DFT (PBE) run on ordered Hf0.5Zr0.5O2 (010) (space group No. 59), 3.6-Å-thick slab finished: mean distance to the nearest neighbour = 1.993 Å, distance between the film's outermost nuclei = 1.913 Å, shortest distance between two atoms = 1.983 Å
r2SCAN+D3(BJ) run on MoSSe (space group No. 8), ultrathin sheet, 2-layer finished: mean distance to the nearest neighbour = 2.440 Å, height between the outermost atoms = 9.744 Å, mean spacing of the layers = 6.393 Å
DFT (PBEsol) run on CoB (001) (space group No. 62), 7.8-Å-thick slab finished: mean distance to the nearest neighbour = 1.908 Å, distance between the film's outermost nuclei = 6.581 Å, shortest distance between two atoms = 1.736 Å
DFT (PBEsol) run on NiSrO2 (001) (space group No. 63), 7.4-Å-thick slab finished: mean distance to the nearest neighbour = 2.006 Å, distance between the film's outermost nuclei = 5.662 Å, shortest distance between two atoms = 1.811 Å